Calculated properties

Compound & Space group & Case & Functional & Remark & Result \\
\hline
Ni$_2$Pd$_4$Si$_7$Ge & Cm & - & r2SCAN & - & average volume per atom 15.0 Å3/atom \\
CuRbCs$_4$Sb$_2$ & R$\bar{3}$m & - & HSE06 & - & ΔE$_{mix}$ vs. R$\bar{3}$m Cs$_5$CuSb$_2$ and R$\bar{3}$m Rb$_5$CuSb$_2$ 15.41 meV/atom \\
TiZrGe$_2$O$_8$ & Cmm2 & (100) surface plane, 9.6 Å thick & HISS & - & conduction band minimum below the vacuum level 5.52 eV \\
VBaF$_6$ & R$\bar{3}$m & - & r2SCAN & doubtful & electron effective mass 7.85 m₀ \\
ZnSrC$_2$O$_6$ & R$\bar{3}$ & - & r2SCAN+D3(BJ)-ATM & - & ΔE$_f$ -2.04 eV atom⁻¹ \\
MoY$_6$O$_{12}$ & R$\bar{3}$ & La$_{Y}$, on 1 of 12 sublattice sites & HSE06 & - & energy of substitution 0.66 eV \\
CdMgSi$_2$P$_4$ & I$\bar{4}$ & Ge$_{Si}$ (site 1 of 2), on 1 of 8 sublattice sites & PBEsol & - & calculated largest spacing between adjacent energy levels near the Fermi level 1.306 eV; calculated E$_{gap}$ (HOMO-LUMO) 1.306 eV \\
PtHfGe & P$\bar{6}$2m & (10$\bar{1}$0) surface plane, 17.4 Å thick & PBEsol & - & workfunction 3.70 eV \\
GaSc$_3$O$_6$ & Cmc2$_1$ & In$_{Ga}$, on 1 of 4 sublattice sites & r2SCAN & - & calculated largest spacing between adjacent energy levels near the Fermi level 4.124 eV; calculated E$_{gap}$ (HOMO-LUMO) 4.124 eV \\
Ga$_2$VO$_4$ & Imma & Mo$_{V}$, on 1 of 4 sublattice sites & HISS & - & total spin moment m$_s$ of the cell 0.204 μ_B; largest atomic spin magnetic moment 2.384 μ_B \\
W$_4$VTa & P4/mmm & Ta$_{V}$[0], 24 atoms/cell & r2SCAN & - & N(E) within ~0.4 eV of E$_F$ 0.457 states/eV per atom \\
YSc5Ni2Zn4 & C2/m & - & PBEsol & - & ΔE$_f$ -0.40 eV atom⁻¹ \\